Calculated properties

## ZnInGaO4 (indium gallium zinc oxide) in R3m, no. 160, Mg atom occupying an In lattice site, ordered structure, -1 charge state
DFT (r2SCAN) results
separation between the magnesium atom and each of its 3 nearest oxygen atoms: 2.14 Å
radial force constant k_r between Mg and each of its 3 nearest O neighbours: 1.0 eV/Å²
4th to 6th shortest Mg–O interatomic distance: 2.16 Å
bond-stretching force constant k between Mg and its 4th through 6th closest O atoms: 0.8 eV/Å²

## monoclinic gallium(III) oxide, N atom occupying an O lattice site, 3-fold O site (bonded to 2 tetrahedral Ga), q = +1, off-site N, without phonon–carrier scattering, orientational average
r2SCAN + T-matrix and Boltzmann transport results
remark: this method missed its lab check on dopants that give free carriers; the defect's scattering is probably a little low
lattice contribution to the thermal conductivity at 300 K with 1 × 10¹⁷ defects per cm³: 18.7 W m⁻¹ K⁻¹
κ_L at 300 K with 1 × 10¹⁸ defects/cm³: 18.7 W m⁻¹ K⁻¹
κ_L at 300 K with 1 × 10¹⁹ defects/cm³: 18.5 W m⁻¹ K⁻¹
lattice thermal conductivity (LTC) with 1 × 10^20 defects/cm^3 at T = 300 K: 16.7 W m⁻¹ K⁻¹
phonon thermal conductivity at 300 K and a defect density of 1 × 10²¹ cm⁻³: 11.2 W m⁻¹ K⁻¹

## baddeleyite-type hafnia, Ca atom occupying a Hf lattice site, charge state -2, free-carrier scattering neglected, defect concentration 1 × 10²⁰ cm⁻³
PBEsol (partly with r2SCAN force constants) + T-matrix and Boltzmann transport results
remark: the same calculation in r2SCAN missed its lab check on dopants that give free carriers; the host's anharmonic force constants fit less well than usual
average phonon-defect scattering rate at 1.5 THz due to the mass difference only: 0.65 ns⁻¹
average phonon-defect scattering rate at 2 THz due to the mass difference only: 2.0 ns⁻¹
average phonon-defect scattering rate at 3 THz due to the mass difference only: 11 ns⁻¹
average phonon-defect scattering rate at 4 THz due to the mass difference only: 36 ns⁻¹
average phonon-defect scattering rate at 6 THz due to the mass difference only: 50 ns⁻¹
average phonon-defect scattering rate at 8 THz due to the mass difference only: 25 ns⁻¹

## glassy SiO_x at x = 1.75 (Si40O70 structural model), reaction Si-O + HF → Si-F + H-O of one molecule with one Si-O bond, one typical bond, r = 1.62 Å, θ(Si–O–Si) = 125°, nearest neighbors of attacked Si: 4 O, of leaving O: 2 Si
r2SCAN+rVV10 results
remark: the glass is a bond-switching model
zero-point energy correction to the pre-reaction complex energy (relative to the free gas and the empty glass): 0.07 eV

## Ru self-diffusion along the Σ13 (31-40)[0001] symmetric tilt grain boundary in hcp Ru
RPBE results
remark: the same calculation in r2SCAN missed its lab check
E_f(V_Ru): 1.33 eV
E^f_SIA (Ru): 1.90 eV

## the gas-phase ion-pair formation e⁻ + ScCl3(CO) → ScCl2(CO)⁺ + Cl⁻ + e⁻
B2GP-PLYP-D3(BJ)//ωB97X-D3(BJ) results
remark: not checked against measurements
thermochemical threshold at 0 K: 8.43 eV

## gas-phase dissociation Ta(NtBu)Br3⁻ → Ta(NtBu)Br2 + Br⁻
ωB97M-V//ωB97X-D3(BJ) results
remark: not checked against measurements
dissociation energy at 0 K: 2.39 eV

## 4H-silicon carbide, Ta atom occupying a Si lattice site, 2a site, CN = 4 (C), d_avg = 1.88 Å
DD-RSH-CAM results
d_NN(Ta–C) at q = +1: 2.01 Å
Ta displacement from the ideal lattice site, charge state +1: 0.05 Å
d_NN(Ta–C) at q = 0: 2.03 Å
Ta displacement from the ideal lattice site, charge state 0: 0.17 Å
d_NN(Ta–C) at q = -1: 2.06 Å
Ta displacement from the ideal lattice site, charge state -1: 0.29 Å

## Ru2P in Pnma, r2SCAN structure, axes b < a < c
hybrid DFT (HSE06) results
ballistic conductance per unit area across the (111) plane: 0.251 ×10¹⁵ S/m²

## HCl/TiN(100), clean surface, coverage 0.86 per nm², reacted: split into Cl (on Ti) and H (on Ti), 1 Cl-H bond opened
rev-vdW-DF2 results
remark: the same calculation in r2SCAN+rVV10 missed its lab check
adsorption energy with surface reaction, referenced to the gas-phase molecule (exothermic negative): -1.34 eV

## the gas-phase reaction MoO2Br2 + Si(OCH3)(OSiH3)3 → MoO(OSi(OSiH3)3)(CH3O)Br2, second reactant: a molecular model of a methoxy group; surface modeled: silica
ωB97X-D3(BJ) results
d(Si–O) of the broken bond in the product: 4.34 Å
Si–O Mayer bond order in the product (broken bond): 0.00
Mo–O internuclear separation for the product's new bond: 1.82 Å
Mayer bond order of the product's new molybdenum–oxygen bond: 1.13
Si–O internuclear separation for the product's new bond: 1.65 Å
Mayer bond order of the product's new silicon–oxygen bond: 1.05

## single Ru adatom supported on a WS2 monolayer sheet
r2SCAN+rVV10 results
remark: this method missed its lab check on barriers
E_d (hopping, easiest direction): 0.986 eV

## hydrogen interstitial defect in amorphous In-Ga-Zn oxide of metal composition In:Ga:Zn = 1:2:1, structure 5, 171 atoms per cell
HSE06 (relaxed in HSE06) + transition-state theory with r2SCAN prefactors results
remark: a learned potential made the glass; the activation energy is too high, to judge by measurements; the highest saddle's energy is only estimated
log10 of the defect diffusivity in cm²/s, charge +1, 100 °C: -16.7
log10 of the defect diffusivity in cm²/s, charge +1, 200 °C: -13.5
log10 of the defect diffusivity in cm²/s, charge +1, 300 °C: -11.5
log10 of the defect diffusivity in cm²/s, charge +1, 400 °C: -10.0

## gaseous AsH2(OMe), name: methoxyarsine
r2SCAN-D4//ωB97X-D3(BJ) results
remark: not checked against measurements; the ion is at best metastable
AEA: -0.17 eV
anion vertical electron detachment energy (VEDE): 0.75 eV

## amorphous In-Ga oxide (In:Ga = 1:1), O atom (bonded to 3 In and 1 Ga; to 2 In and 1 Ga without the defect; 3.84 Å from the defect) at an O vacancy (charge 0; the missing O was bonded to 1 In and 2 Ga; nearest metals Ga at 1.7 Å, Ga at 1.7 Å, In at 2.5 Å, In at 2.9 Å and Ga at 3.2 Å)
DFT (r2SCAN) results
remark: such values missed their lab check; a learned potential made the glass
¹⁷O QCC (C_Q): -2.21 MHz
asymmetry parameter η of the electric field gradient tensor: 0.84

## the gas-phase reaction AsMe2(NHtBu) → AsMe2 + NHtBu
a collision-limit estimate on CCSD(T)//PBE0-D3(BJ) results
remark: not checked against measurements
log10 k_∞ (s⁻¹), upper bound, 200 °C: -9.7
log10 k_∞ (s⁻¹), upper bound, 300 °C: -4.5
log10 k_∞ (s⁻¹), upper bound, 400 °C: -0.9

## HfSiO4 (hafnium silicate) in I41/amd, no. 141, complex formed by a Si-site vacancy and an O-site vacancy, charge -1, spin 1/2, about C1 symmetry, nucleus: Hf with 8 O at 1.99 to 2.41 Å, 2.13 Å from the atom with the most spin
PBEsol on HSE06 geometries results
remark: this charge is never the stable one
spin-up minus spin-down electron count in the atom's Voronoi cell: -0.006 electrons

## bare, unpassivated (110) NiAl, Sn atom (bonded to 4 N, and to Ni of the surface) of intact adsorbed Sn(NMe2)4, areal coverage of 1.08 per square nanometer
RPBE ΔSCF on r2SCAN+rVV10 geometries results
remark: its lab check passed, but had no case like this; partly dissociated, with a bond stretched by over 18%; its calibration, in a metal, may not carry over
binding energy of the Sn 3d5/2 photoemission line (zero at the Fermi level, calibrated using one measured line): 485.78 eV

## Al(CH3CH(CH2)CH3)2Cp adsorbed on Al-terminated θ-CuAl2(001)
RPBE//rev-vdW-DF2 results
remark: the same calculation in rev-vdW-DF2 missed its lab check
E_form vs. Al(CH3CH(CH2)CH3)2Cp(g): 0.50 eV
formation energy with Al(s), CH4(g) and H2(g) as reference states: 13.35 eV

## loss of one H atom from adsorbed SiH2 to the surface, forming SiH* and H*, on Si-terminated WSi2(112) in the tetragonal phase
optB88-vdW//rev-vdW-DF2 results
remark: the same calculation in rev-vdW-DF2 missed its lab check; the barrier may be too low, as DFT didn't follow the whole path
E_TS − E_IS, with the adsorbed reactant as initial state: 0.60 eV

## TiO2(101) (anatase, clean surface), ordered monolayer of the phosphonic acid C12H27O3P (R-PO(OH)2 → RPO3H* + H*, R = dodecyl, H* on a surface anion)
rev-vdW-DF2 results
remark: not checked against measurements; a small difference, which magnifies errors
grafting energy per additional molecule between grafting densities of 2.58 and 3.45 nm⁻² (negative = favourable): -2.8 eV

## hcp Zr twin boundary with twin plane (32-53)
r2SCAN + Landauer transport results
remark: this method missed its lab check; a lower structure may exist; may depend on the cell's size
resistance-area product: 2.59 fΩ m²
average probability of electron reflection: 56.3 %
Landauer G/A: 0.2172 ×10¹⁵ S/m²

## m-phase Hf0.5Zr0.5O2 (P21/c) with a cerium content of 6.25% of all cations, polar-phase (111) in-plane lattice, ε_∥ = 0%, this phase in its lowest-energy epitaxial orientation, single quasirandom Hf15Zr15Ce2O64 supercell
DFT (PBEsol) results
remark: not checked against measurements; the monoclinic phase is strongly distorted
shortest cell edge in the pseudocubic setting: 5.084 Å
length of the middle pseudocubic axis: 5.194 Å
largest pseudocubic lattice parameter: 5.402 Å

## amorphous Al2O3 on the (001) surface of bixbyite In2O3, O atom (bonded to 2 Al at 1.93 to 1.98 Å and 2 In at 2.14 to 2.17 Å; at the interface) in a stack
HSE06 ΔSCF results
remark: atoms' shifts narrowly missed their lab check; one small model of the interface
core-level O 1s binding-energy shift (relative to the mean line inside the bixbyite In2O3): 0.63 eV

## Ga_Hf near the a-HfO2/a-InGaZn4O7 interface, at a depth of 6.1 Å in amorphous HfO2 from interface 1, 7-fold coordinated by O
hybrid DFT (HSE06) results
remark: one site in one model; a metastable level; this method missed its lab check; includes rebonding
unrelaxed trap level (0 → -1, initial-state geometry) above the valence band top of amorphous InGaZn4O7: 2.87 eV
Franck-Condon relaxation energy in charge state -1 after the vertical transition from 0: 1.60 eV
1D configuration coordinate offset ΔQ, charge states 0/-1: 17.0 amu^½ Å

## Li–C pair (neutral atoms, isolated), positive sign corresponds to δ+ on C, lowest electronic state obtained
scalar-relativistic r2SCAN results
dipole moment function μ(R) at R = 0.25 Å: -1.26 D
dipole moment function μ(R) at R = 0.3 Å: -1.55 D
dipole moment function μ(R) at R = 0.35 Å: -1.83 D
dipole moment function μ(R) at R = 0.4 Å: -2.10 D
dipole moment function μ(R) at R = 0.45 Å: -2.36 D
dipole moment function μ(R) at R = 0.5 Å: -2.60 D

## amorphous In-Ga-Zn oxide (In:Ga:Zn = 1:1:4), Zn atom (bonded to 4 O; 3.90 Å from the defect) at an O vacancy (charge 0; the missing O was bonded to 2 In and 2 Zn; nearest metals In at 1.8 Å, In at 2.2 Å, Zn at 2.4 Å, Zn at 3.0 Å and Zn at 3.4 Å)
DFT (r2SCAN) results
remark: not checked against measurements; a learned potential made the glass; it may ionize in a larger cell; with the core hole its sign may differ
initial-state zinc 1s core-electron binding energy minus its mean value in the film without defects: 0.21 eV
change in the atom's initial-state Zn 1s binding energy on introducing the defect: 0.11 eV

## *Mo(NH2)Cl2 → *Mo(HCl)(NH)Cl on β-Mo2N(001) (Mo/N termination)
rev-vdW-DF2 results
remark: this method missed its lab check; only an estimate, as no saddle converged
E_TS − E_IS, with the adsorbed reactant as initial state: 2.25 eV

## coherently strained Al0.25Ga0.75N on GaN(0001), Al atom (bonded to 4 N at 1.83 to 2.29 Å; 2.7 Å from the defect's centre; 1.7 Å into the Al0.25Ga0.75N from the interface at the N face (000-1) of GaN) at an N vacancy (charge +3; 0.9 Å into the GaN from the interface at the N face (000-1) of GaN) in a stack
hybrid DFT (HSE06) results
remark: one small model of the interface; the alloy is an ordered stand-in
ground-state IAO charge of Al: 1.11 e

## amorphous SiO2, one H2 molecule, at one cell's lowest site, centred 3.22 Å from the nearest atom of the undisturbed glass, closest contact H to O 2.97 Å, at rest
r2SCAN+rVV10 results
remark: a learned potential made the glass
highest harmonic normal-mode frequency of the gas species with the glass network fixed: 4360 1/cm
harmonic wavenumber ν̃ of the 2nd highest guest mode in a rigid glass matrix: 200 1/cm
harmonic vibrational frequency of the guest's 3rd highest mode with the glass atoms frozen: 140 1/cm

## adsorbate-free Rh(111), Si atom (in SiH; bonded to H, and to 3 Rh of the surface) of reacted SiH4 (split into SiH (on Rh) and 3 × H (on Rh)), areal coverage of 1.01 per square nanometer
r2SCAN on r2SCAN+rVV10 geometries results
remark: other products may be lower
initial-state Bader charge of Si (no core hole): 1.67 e
Si Bader charge (core-hole state, incl. hole charge): 0.46 e
gain in QTAIM electron population of the adsorbate due to the core hole (exaggerates the charge transfer): 1.87

## gaseous Fe(acac), name: (acetylacetonato)iron
r2SCAN-D4//ωB97X-D3(BJ) results
remark: not checked against measurements; a ground state's spin is unsure; not a one-electron transition, so may not be a spectrum's first strong band
E(neutral) − E(anion) with both at the neutral equilibrium geometry: 0.88 eV